Calculated properties

CoLa2RaS5 [I4/mcm] was studied in r²SCAN, where its computed electronic band gap equals 1.22 eV. Li3PuSe6Ti2 [C2/m] was studied in HSE, where its computed electronic band gap equals 0.78 eV. Within HSE, Br6NaRbTe [P312] is found to have a computed electronic band gap of 3.25 eV. AgCs2F12Fe3 [P-1] was studied in HSE, where its computed electronic band gap equals 3.01 eV. Within r²SCAN, F2La2O7Ta2 [C2/m] is found to have a computed electronic band gap of 3.61 eV. Within HSE, Cl2F2NiTl2 [C2/m] is found to have a computed electronic band gap of 4.05 eV. Within r2SCAN+rVV10, TlSb2Cl7 [P-1] is found to have a computed electronic band gap of 3.57 eV. Br2CsK2ORb [I4mm] was studied in HSE, where its computed electronic band gap equals 2.31 eV. O4VW [I41md] was studied in HSE, where its computed electronic band gap equals 0.92 eV. Within HSE, Bi2O9S2 [P-1] is found to have a computed electronic band gap of 5.20 eV. CdO10Pb6Te [C2221] was studied in r²SCAN, where its computed electronic band gap equals 2.58 eV. F4In2V [Pbam] was studied in HSE, where its computed electronic band gap equals 0.27 eV. AsAuBaSn2 [Cmcm] was studied in HSE, where its computed electronic band gap equals 0.00 eV. BaGaF5 [P212121] was studied in GW (G0W0 from r2SCAN), where its computed electronic band gap equals 10.77 eV. Within HSE, NaTl2InF6 [Fm-3m] is found to have a computed electronic band gap of 5.49 eV. AgEuSb [P63/mmc] was studied in r2SCAN+rVV10, where its computed electronic band gap equals 0.00 eV.